According to r2SCAN+rVV10 with HSE06 band edges, trigonal Ti6O(0001)/cubic CdF2(111) (remark: this method failed a lab check: a barrier's change between two metals on one substrate) has a Φ_Bn of -0.0120 eV and a Φ_Bp of 5.24 eV.
At the r2SCAN+rVV10 with HSE06 band edges level, R-3m MgCN2(01-12) on Ia-3 In2O3(100) shows a valence band discontinuity ΔE_v (positive if higher in MgCN2) of 0.348 eV and a conduction band discontinuity ΔE_c (positive if higher in MgCN2) of 2.77 eV.
At the r2SCAN+rVV10 level, the cubic GaAs(100)/orthorhombic FeP2(101) interface shows a work of separation per unit area of 2.16 J/m^2, a shortest interatomic distance across the interface of 2.33 angstrom and an interfacial dipole of 0.642 eV.
At the r2SCAN+rVV10 with HSE06 band edges level, rhombohedral La4Ti3O12(0001) on orthorhombic NdGaO3(110) (remark: 4f levels left out) shows a valence band discontinuity ΔE_v (positive if higher in La4Ti3O12) of 0.340 eV and a conduction band discontinuity ΔE_c (positive if higher in La4Ti3O12) of -0.840 eV.
At the r2SCAN+rVV10 level, the trigonal PtSe2(0001)/rhombohedral RbPrSe2(0001) interface shows a shortest interatomic distance across the interface of 3.26 angstrom and an interfacial dipole of 2.76 eV.
At the r2SCAN+rVV10 level, TeO3 (R-3c) shows a theoretical density of 6.42 g/cc, an energy above the lowest-energy combination of other phases of -74 meV per atom and an atomisation energy per atom of 3.78 eV/atom. Experiment gives TeO3 (R-3c) a density of 5.07 g/cm³.
At the r2SCAN+rVV10 level, monolayer GeS on VN(100) shows a rigid work of separation of 0.883 J/m^2, a vertical separation d_z at the interface of 2.61 angstrom, a WF of the contact of 3.77 eV and a change in vacuum level upon adsorption of the 2D material of -0.0656 eV.
At the r2SCAN+rVV10 level, the hexagonal YSi2(10-11)/orthorhombic InGaN2(100) [wurtzite (11-20)] interface, fit 2 shows a shortest interatomic distance across the interface of 1.76 angstrom and an interfacial dipole of 0.216 eV.
At the DFT (r2SCAN) level, the (001) facet of Zr9Te8 (Imm2) shows a surface energy γ of 0.74 J/m^2.
At the DFT (r2SCAN) level, the amorphous SiO2/HfO2 interface modified by an oxide layer of 50 at.% Ge and 50 at.% Ti on a cation basis (remark: a learned potential made the glass) shows an increase in stack thickness of 2.60 angstrom and an energy per cation relative to the crystalline oxide of 0.274 eV.
According to r2SCAN+rVV10 with HSE06 band edges, cubic GaAs(111)A on InSe(0001) (P63/mmc), fit 2 has a valence band discontinuity ΔE_v (positive if higher in GaAs) of 1.31 eV and a conduction band discontinuity ΔE_c (positive if higher in GaAs) of 1.50 eV.
According to r2SCAN+rVV10, the hexagonal Zr(10-10)/cubic LuS(100) interface, fit 2 has a work of separation per unit area of 2.18 J/m^2, a shortest interatomic distance across the interface of 2.58 angstrom and a work function of Zr minus that of LuS of 1.41 eV.
According to r2SCAN+rVV10 with HSE06 band edges, R-3m CdCl2(0001) on R-3m NaInS2(10-11) has a valence band discontinuity ΔE_v (positive if higher in CdCl2) of -3.07 eV and a conduction band discontinuity ΔE_c (positive if higher in CdCl2) of -1.01 eV.
At the r2SCAN+rVV10 level, InSe on In2Se3-tet shows an interlayer binding energy per unit area of 11.5 meV/Å^2, an interfacial distance of 3.51 angstrom and an interfacial dipole of 0.00946 eV.
At the r2SCAN+rVV10 level, CaCdAsF (P4/nmm) shows a magnetization M of 0.00 μB/atom.
At the r2SCAN+rVV10 with HSE06 band edges level, Fm-3m Na2O(111) on I4/mmm Ca4P2O(101) shows a valence band discontinuity ΔE_v (positive if higher in Na2O) of -2.50 eV and a conduction band discontinuity ΔE_c (positive if higher in Na2O) of -0.947 eV.
At the r2SCAN+rVV10 with HSE06 band edges level, P6/mmm YCu5(0001) on R-3c InF3(0001) (remark: this method failed a lab check: a barrier's change between two metals on one substrate) shows a Φ_Bn of 0.168 eV and a Φ_Bp of 6.27 eV.
According to a learned potential, on a structure that it relaxed and DFT didn't, YTa2N4 (Cmcm) (partner: sapphire(0001), face: (0 1 0)) has a work of adhesion W_ad with α-Al₂O₃(0001) from a machine-learning potential (structure relaxed with that potential, not DFT) of 1.38 J/m^2.
At the r2SCAN+rVV10 level, a Mo(110) coating on Si-terminated Ti3SiC2(0001) shows an interface separation energy of 4.85 J/m^2, a work of adhesion (capped at twice the metal surface energy) of 4.85 J/m^2, a θ_c of 64.0 degrees and a film–substrate separation of 2.01 angstrom.
At the DFT (r2SCAN) level, Zn8TeSe2S5 (P-4) shows a volume of 21.4 Å³/atom.
According to DFT (r2SCAN), W2Be (I4/mcm) has a volume of 13.0 Å³/atom.
According to r2SCAN+rVV10 with HSE06 band edges, cubic Ge(111) on cubic C(111), fit 2 has a valence band discontinuity ΔE_v (positive if higher in Ge) of 1.70 eV and a conduction band discontinuity ΔE_c (positive if higher in Ge) of -2.93 eV.
At the r2SCAN+rVV10 with HSE06 band edges level, P63/mmc Ti(0001) on F-43m AlSb(100), fit 4 (remark: this method failed a lab check: a barrier's change between two metals on one substrate) shows a Φ_Bn of 0.933 eV and a Φ_Bp of 0.621 eV. Experimentally, Ti on AlSb has a Schottky barrier for holes of 0.53 eV (p-type).
At the r2SCAN+rVV10 level, the cubic GaP(110)/orthorhombic Sb2S3(100) interface shows a work of separation per unit area of 0.354 J/m^2, a shortest interatomic distance across the interface of 2.47 angstrom and an interfacial dipole of 0.733 eV.
According to r2SCAN+rVV10 with HSE06 band edges, F-43m ZnS(111)A on P-3m1 MgBr2(0001) has a valence band discontinuity ΔE_v (positive if higher in ZnS) of 0.989 eV and a conduction band discontinuity ΔE_c (positive if higher in ZnS) of -1.07 eV.
At the r2SCAN+rVV10 with HSE06 band edges level, cubic ScSe(100)/cubic KF(100) (remark: this method failed a lab check: a barrier's change between two metals on one substrate) shows a Φ_Bn of 0.338 eV and a Φ_Bp of 8.06 eV.
At the r2SCAN+rVV10 level, Pnma Sr2Sn(100) on P42/nmc ZrO2(001) shows a work of separation per unit area of 0.927 J/m^2, a shortest interatomic distance across the interface of 2.41 angstrom and an interfacial dipole of -1.22 eV.
At the r2SCAN+rVV10 level, R-3c Ni3C(10-14) on F-43m ZnS(110) (remark: this method failed a lab check: work of separation) shows a work of separation per unit area of 1.94 J/m^2.
According to r2SCAN+rVV10, the cubic Au(110)/cubic RbI(110) interface, fit 4 has a shortest interatomic distance across the interface of 2.94 angstrom and an interfacial dipole of 1.49 eV.
At the DFT-PBEsol level, Nd2PtSi3 (Fmmm) shows a shear elastic modulus of 73 GPa and an elastic modulus of 179 GPa.
At the r2SCAN+rVV10 level, the rhombohedral ZnSnO3(11-20)/rhombohedral LiTaO3(11-20) interface shows a work of separation per unit area of 3.36 J/m^2, a shortest interatomic distance across the interface of 1.95 angstrom and an interfacial dipole of -0.156 eV.
According to r2SCAN with hybrid band edges, a-Y0.6Si0.4O1.24N0.31 deposited on 4H-SiC (remark: a learned potential made the glass) has a ΔE_v (barrier for holes from 4H-SiC into Y0.6Si0.4O1.24N0.31) of 1.35 eV.